DFT results

Within DFT-r2SCAN, Co$_2$SiO$_4$ (Fd$\bar{3}$m) (+2.4% (110) biaxial strain) is found to have a magnetic moment of 0.9 μB/atom. Within DFT-r2SCAN, PbV$_2$SnO$_6$ (Fm$\bar{3}$m) is found to have a magnetic moment of 0.2 μB/atom. VIr$_2$NbO$_8$ (Pm) was studied in DFT-PBEsol, where its magnetic moment equals 0.1 μB/atom. Within PBEsol0, CdMnTe2 (R3m) (at 1.5 GPa) is found to have a magnetic moment of 1.2 μB/atom.